{"compound": "BaRbSe₄U", "space_group": "I4mm, tetragonal", "method": "r2SCAN+rVV10", "energy offset ΔE to the next same-spin valence band [eV]": 0.17}
{"compound": "AsCLiMnO₇", "space_group": "P2₁, monoclinic", "method": "r2SCAN+U", "energy offset ΔE to the next same-spin valence band [eV]": 0.02}
{"compound": "Cl₄F₂OsRb₂", "space_group": "I4/mmm, tetragonal", "method": "r2SCAN+rVV10", "energy offset ΔE to the next same-spin valence band [eV]": 0.49}
{"compound": "Cr₃Fe₂O₁₂", "space_group": "P-1, triclinic", "method": "r2SCAN+U", "energy offset ΔE to the next same-spin valence band [eV]": 0.04}
{"compound": "Mg₂O₈OsPa", "space_group": "Cmmm, orthorhombic", "method": "r2SCAN meta-GGA", "energy offset ΔE to the next same-spin valence band [eV]": 0.59}
{"compound": "Br₄INaU", "space_group": "C2/m, monoclinic", "method": "r2SCAN+U", "energy offset ΔE to the next same-spin valence band [eV]": 0.00}
{"compound": "OsC₆N₄H₈Cl₄", "space_group": "P-1, triclinic", "method": "r2SCAN+rVV10", "energy offset ΔE to the next same-spin valence band [eV]": 0.39}
{"compound": "Cr₂GeS₆V", "space_group": "R3, rhombohedral", "method": "r2SCAN meta-GGA", "energy offset ΔE to the next same-spin valence band [eV]": 0.05}
{"compound": "AgC₂Na₂O₆", "space_group": "P2₁/c, monoclinic", "method": "r2SCAN meta-GGA", "energy offset ΔE to the next same-spin valence band [eV]": 0.09}
{"compound": "Cl₆PuRbSr", "space_group": "P-31c, trigonal", "method": "r2SCAN+rVV10", "energy offset ΔE to the next same-spin valence band [eV]": 0.00, "energy offset to the valence-band maximum of the other spin channel [eV]": 2.62}
{"compound": "CuF₇GaNa₂", "space_group": "C2/c, monoclinic", "method": "r2SCAN meta-GGA", "energy offset ΔE to the next same-spin valence band [eV]": 0.09}
{"compound": "CrF₆FrZn", "space_group": "Imma, orthorhombic", "method": "r2SCAN+U", "energy offset ΔE to the next same-spin valence band [eV]": 0.14}
{"compound": "Gd2GaSbO7", "space_group": "Imma", "method": "r2SCAN meta-GGA", "energy offset ΔE to the next same-spin valence band [eV]": 0.15}
{"compound": "Cl₆NaPuRb₂", "space_group": "P2₁/c, monoclinic", "method": "r2SCAN+rVV10", "energy offset ΔE to the next same-spin valence band [eV]": 0.00, "energy offset to the valence-band maximum of the other spin channel [eV]": 2.64}
{"compound": "CdCl₆FeNa₂", "space_group": "P1, triclinic", "method": "r2SCAN+U", "energy offset ΔE to the next same-spin valence band [eV]": 0.46}
{"compound": "ZrV2O6", "space_group": "Cm", "method": "r2SCAN+U", "energy offset ΔE to the next same-spin valence band [eV]": 0.30}
{"compound": "GeMnOTe", "space_group": "P2₁/m, monoclinic", "method": "r2SCAN meta-GGA", "energy offset ΔE to the next same-spin valence band [eV]": 0.15}
{"compound": "Br₂FMnTl", "space_group": "P4/mmm, tetragonal", "method": "r2SCAN+U+rVV10", "energy offset ΔE to the next same-spin valence band [eV]": 0.41}
{"compound": "Co₃Li₅O₈", "space_group": "C2/m, monoclinic", "method": "r2SCAN+U", "energy offset ΔE to the next same-spin valence band [eV]": 0.18}
{"compound": "Rb₃Sr₂Te₆U", "space_group": "C2/m, monoclinic", "method": "r2SCAN+rVV10", "energy offset ΔE to the next same-spin valence band [eV]": 0.00}
{"compound": "BiCuF₆", "space_group": "R-3, rhombohedral", "method": "r2SCAN meta-GGA", "energy offset ΔE to the next same-spin valence band [eV]": 0.56}
{"compound": "Br₉Li₂PuRb₃", "space_group": "P-3m1, trigonal", "method": "r2SCAN+rVV10", "energy offset ΔE to the next same-spin valence band [eV]": 0.00}
{"compound": "BiNa₄Pu₃S₈", "space_group": "R-3m, rhombohedral", "method": "r2SCAN meta-GGA", "energy offset ΔE to the next same-spin valence band [eV]": 0.00, "energy offset to the valence-band maximum of the other spin channel [eV]": 1.30}
{"compound": "perovskite CrGdO₃", "method": "r2SCAN+U", "energy offset ΔE to the next same-spin valence band [eV]": 0.00}
{"compound": "MgTi3O6", "space_group": "R-3", "method": "r2SCAN+U", "energy offset ΔE to the next same-spin valence band [eV]": 0.04}
{"compound": "As₃CsMn₄", "space_group": "P4/mmm, tetragonal", "method": "r2SCAN meta-GGA", "energy offset ΔE to the next same-spin valence band [eV]": 0.00}
{"compound": "BrMnO₂Sr", "space_group": "Cmcm, orthorhombic", "method": "r2SCAN+U", "energy offset ΔE to the next same-spin valence band [eV]": 0.00}
{"compound": "FeO₅PZn", "space_group": "Cc, monoclinic", "method": "r2SCAN+U", "energy offset ΔE to the next same-spin valence band [eV]": 0.00}
{"compound": "BaF₆Rb", "space_group": "Pm-3, cubic", "method": "r2SCAN meta-GGA", "energy offset ΔE to the next same-spin valence band [eV]": 0.00}
{"compound": "AgCl₆ReTl", "space_group": "P-31c, trigonal", "method": "r2SCAN+rVV10", "energy offset ΔE to the next same-spin valence band [eV]": 0.00}
{"compound": "U(HPO3)2", "space_group": "P-3m1", "method": "r2SCAN+rVV10", "energy offset ΔE to the next same-spin valence band [eV]": 0.12}
{"compound": "MnZrO3", "space_group": "R3c", "method": "r2SCAN+U", "energy offset ΔE to the next same-spin valence band [eV]": 0.00}